Task: estimate the r²SCAN result for NiRuW₂ (Pmm2, orthorhombic) (+2% [001] uniaxial strain, lateral dimensions fixed) (remark: without LO-TO splitting).
Answer: highest zone-center phonon 230 cm⁻¹

Task: estimate the r²SCAN result for C15 NbCo2 (Fd-3m) (+1% uniaxial strain along [111]) (remark: without LO-TO splitting).
Answer: highest zone-center phonon 356 cm⁻¹

Task: estimate the PBEsol result for C₄MoSi₃ (P3m1, trigonal) (remark: without LO-TO splitting).
Answer: highest zone-center phonon 831 cm⁻¹

Q: What does r²SCAN give for TaCu5 (Cmmm) (remark: without LO-TO splitting)?
A: The highest zone-center phonon is 224 cm⁻¹.